DFT results

According to DD-PBE0, an O vacancy holding one H in amorphous In-Ti oxide (In:Ti = 5:1) (remark: a learned potential made the glass; not checked against measurements; in r2SCAN it would probably ionise first at some sites) has a standard deviation over sites of the lowest single-hop barrier, charge +1, from H on metal to a hydroxyl of 0.46 eV and a standard deviation of the minimum single-jump activation energy across sites (H hopping among metals, charge +1) of 0.70 eV.
At the HISS level, H_i defect in amorphous In-Nb oxide, cation ratio In:Nb = 5:1 (remark: a learned potential made the glass; not checked against measurements) shows a standard deviation over sites of the lowest single-hop barrier for proton transfer to another O, charge +1 of 0.31 eV.
According to DD-PBE0, Cl on O's site in amorphous In-Ga-Zn oxide (In:Ga:Zn = 1:2:1) (remark: a learned potential made the glass; not checked against measurements; a lower hop is often missed; one hop doesn't show how mobile it is) has a standard deviation across sites of the lowest single-hop activation energy of Cl, charge +1 of 0.29 eV.
At the HISS level, an O vacancy in amorphous In-Mg-Zn oxide (In:Mg:Zn = 3:1:2) (remark: a learned potential made the glass; not checked against measurements) shows a σ(Em,min) over sites, single vacancy hop, q = +2 of 0.38 eV.
According to r2SCAN meta-GGA, a substitutional H on an O site in amorphous indium magnesium oxide (In/Mg = 5/1) (remark: a learned potential made the glass; not checked against measurements; in r2SCAN it would probably ionise first at some sites) has a standard deviation of the minimum single-jump activation energy across sites (H hopping among metals, charge +1) of 0.59 eV.
At the HSE06 hybrid DFT level, O_i defect in amorphous In-Ga oxide, cation ratio In:Ga = 2:1 (remark: a learned potential made the glass; not checked against measurements; it may sooner change its charge at some sites; a lower hop is often missed) shows a standard deviation over sites of the lowest single-hop barrier (charge -2, the spare oxide ion moves on) of 0.30 eV.
At the r2SCAN meta-GGA level, interstitial hydrogen in amorphous indium gallium tin oxide (In:Ga:Sn = 4:1:1) (remark: a learned potential made the glass; not checked against measurements; in r2SCAN it would probably ionise first at most sites) shows a standard deviation of the minimum single-jump activation energy across sites (H hopping among metals, charge -1) of 0.39 eV.
According to HSE06 (relaxed in HSE06), interstitial H in amorphous In2O3 (in cells of 150 atoms) (remark: a learned potential made the glass; not checked against measurements) has a standard deviation over sites of the lowest single-hop barrier for proton transfer to another O, charge +1 of 0.25 eV.
According to HSE06 (relaxed in HSE06), one F atom replacing one O atom in amorphous Ga-Zn oxide (Ga:Zn atomic ratio 1:1) (remark: a learned potential made the glass; not checked against measurements; a lower hop is often missed; one hop doesn't show how mobile it is) has a standard deviation across sites of the lowest single-hop activation energy of F, charge +1 of 0.44 eV.
According to DD-PBE0, interstitial oxygen in amorphous indium gallium zinc oxide (In:Ga:Zn = 1:1:2) (remark: a learned potential made the glass; not checked against measurements; it may sooner change its charge at most sites; a lower hop is often missed) has a standard deviation over sites of the lowest single-hop barrier (charge 0, the O-O bond passes to another pair of O) of 0.21 eV.
At the HISS level, interstitial oxygen in amorphous InGaZnO4 quenched at 3 K/ps (remark: a learned potential made the glass; not checked against measurements; it may sooner change its charge at some sites; a lower hop is often missed) shows a standard deviation over sites of the lowest single-hop barrier (charge -2, the spare oxide ion moves on) of 0.39 eV.
At the DD-PBE0 level, interstitial Cl in amorphous In-Zn oxide (In:Zn = 1:2) (remark: a learned potential made the glass; not checked against measurements; a lower hop is often missed; one hop doesn't show how mobile it is; the sites that gave a value needn't be typical) shows a standard deviation across sites of the lowest single-hop activation energy of Cl, charge -1 of 0.23 eV.
At the HSE06 (relaxed in HSE06) level, chlorine interstitial in a-Ga2O3 (remark: a learned potential made the glass; not checked against measurements; a lower hop is often missed; one hop doesn't show how mobile it is) shows a standard deviation across sites of the lowest single-hop activation energy of Cl, charge -1 of 0.61 eV.
At the r2SCAN meta-GGA level, a substitutional H on an O site in amorphous indium silicon oxide (In/Si = 5/1) (remark: a learned potential made the glass; not checked against measurements; in r2SCAN it would probably ionise first at some sites) shows a standard deviation over sites of the lowest single-hop barrier, charge +1, from H on metal to a hydroxyl of 0.47 eV and a standard deviation of the minimum single-jump activation energy across sites (H hopping among metals, charge +1) of 0.51 eV.
At the HISS level, interstitial O in amorphous Ga-Zn oxide (Ga:Zn = 2:1) (remark: a learned potential made the glass; not checked against measurements; it may sooner change its charge at most sites; a lower hop is often missed) shows a standard deviation over sites of the lowest single-hop barrier (charge 0, the O-O bond passes to another pair of O) of 0.27 eV.
At the HISS level, Cl_i defect in amorphous In-Ga oxide, cation ratio In:Ga = 1:5 (remark: a learned potential made the glass; not checked against measurements; a lower hop is often missed; one hop doesn't show how mobile it is) shows a standard deviation across sites of the lowest single-hop activation energy of Cl, charge -1 of 0.78 eV.
At the DD-PBE0 level, F_i defect in amorphous In-Ga oxide, cation ratio In:Ga = 3:1 (remark: a learned potential made the glass; not checked against measurements; a lower hop is often missed; one hop doesn't show how mobile it is) shows a standard deviation across sites of the lowest single-hop activation energy of F, charge -1 of 0.44 eV.
According to HISS, O vacancy in amorphous In–Ga–Sn–O with a cation ratio In:Ga:Sn of 1:1:1 (remark: a learned potential made the glass; not checked against measurements) has a σ(Em,min) over sites, single vacancy hop, q = +2 of 0.42 eV.
According to HSE06 (relaxed in HSE06), chlorine substituting for oxygen in amorphous indium gallium zinc oxide (In:Ga:Zn = 5:1:3) (remark: a learned potential made the glass; not checked against measurements; a lower hop is often missed; one hop doesn't show how mobile it is) has a standard deviation across sites of the lowest single-hop activation energy of Cl, charge +1 of 0.70 eV.
According to HSE06 hybrid DFT, an O vacancy filled by one H in amorphous In-Si-Zn oxide, In:Si:Zn atomic ratio 3:1:2 (remark: a learned potential made the glass; not checked against measurements) has a standard deviation over sites of the lowest single-hop barrier, charge +1, from H on metal to a hydroxyl of 0.31 eV and a standard deviation of the minimum single-jump activation energy across sites (H hopping among metals, charge +1) of 0.58 eV.
According to HSE06 (relaxed in HSE06), an O vacancy holding one H in amorphous In-Ga-Sn-Zn oxide (In:Ga:Sn:Zn = 2:1:1:2) (remark: a learned potential made the glass; not checked against measurements; in r2SCAN it would probably ionise first at some sites) has a standard deviation over sites of the lowest single-hop barrier, charge +1, from H on metal to a hydroxyl of 0.30 eV.
At the HSE06 hybrid DFT level, an O vacancy filled by one H in amorphous Ga-Sn-Zn oxide, Ga:Sn:Zn atomic ratio 1:2:4 (remark: a learned potential made the glass; not checked against measurements) shows a standard deviation over sites of the lowest single-hop barrier, charge +1, from H on metal to a hydroxyl of 0.69 eV and a standard deviation of the minimum single-jump activation energy across sites (H hopping among metals, charge +1) of 0.84 eV.